{"compound": "AuCaP", "space_group": "#194", "system": "Sn substitutional on P, 1 in 8", "method": "HSE06", "remark": "doubtful: it includes the strain energy of another functional's geometry", "ΔE_sub [eV]": 0.97}